crystal, space group, system, method, remark, result
B-niobium pentoxide, -, "W_{Nb}, in the growth regime where the defect forms most readily", r2SCAN with HSE06 band edges, further charges may be stable, formation energy with Fermi level in mid gap -1.03 eV
RbSc2Cl6, C2/m, -, r2SCAN+rVV10 shifted to the HSE06 gap, -, direct absorption at 589 nm 12 per μm
RhPd7Pt4, P-3m1, -, r2SCAN + SOC, -, "orbital moments (spins along c, Rh) 0.083 μB; orbital moments (spins along a, Rh) 0.092 μB"
Rb3LiCu2Br8, P-3m1, -, HSE06, -, calculated band gap 0.95 eV
Ba3Ir2Ga4, C2/m, -, r²SCAN, -, field gradient Vzz (Ir) 12.2 ×10²¹ V/m²; field gradient's asymmetry (Ir) 0.66; quadrupole coupling size (Ir) 241 MHz; highest NQR line (Ir) 129 MHz
LiCu2O2, Pnma, -, r2SCAN+U, -, Curie Weiss temperature 23 K
CaLaMg2Co, P4/mmm, -, r²SCAN, -, Curie Weiss temperature -69 K
CePt2Zn, P63/mmc, -, r²SCAN, -, field gradient Vzz (Pt) 5.36 ×10²¹ V/m²; field gradient's asymmetry (Pt) 0.00
rhombohedral GeSb2Te4 (0001)/orthorhombic Ag2BaSnSe4 (010) heterojunction, -, -, r2SCAN+rVV10 with HSE06 band edges, this method missed its lab check, conduction offset (film less substrate) -0.34 eV
Nb3Sb2Te5, I-43m, -, r²SCAN, signs depend on the cell's orientation, ions' part of the Pockels coefficient (r41) 0.12 pm/V
La6Ir3Au2, C2/m, -, r²SCAN, -, field gradient Vzz (Au) 2.41 ×10²¹ V/m²; field gradient's asymmetry (Au) 0.45; quadrupole coupling size (Au) 31.8 MHz; highest NQR line (Au) 16.5 MHz
Ba2VN3, Cmce, Ni_{V}, r2SCAN with HSE06 band edges, -, zero phonon line (hole capture at charge 0) 1.58 eV; relaxation energy (hole capture at charge 0) 0.45 eV; mean phonon energy (hole capture at charge 0) 100 meV; emission peak if radiative (hole capture at charge 0) 1.14 eV; emission width at 300 K (hole capture at charge 0) 0.51 eV
CsK2Ho(PO4)2, P-3m1, "K_{Ho}, in the growth regime where the defect forms most readily", r2SCAN with HSE06 band edges, further charges may be stable, formation energy with Fermi level in mid gap -0.95 eV
TiRhIrCu, Pmmm, -, r²SCAN, -, field gradient Vzz (Ir) -13.6 ×10²¹ V/m²; field gradient's asymmetry (Ir) 0.88; quadrupole coupling size (Ir) 269 MHz; highest NQR line (Ir) 151 MHz
ordered Mg0.8Cd0.2S, P3m1, electron carriers, HSE06 + SOC, -, Seebeck coefficient at 900 K (doping 1e+18 per cm³) -451 μV/K; Seebeck coefficient at 900 K (doping 1e+19 per cm³) -253 μV/K; Seebeck coefficient at 900 K (doping 1e+20 per cm³) -74 μV/K
BaAu2Sn, R-3m, -, r²SCAN, -, daylight through a 10 nm film 47 %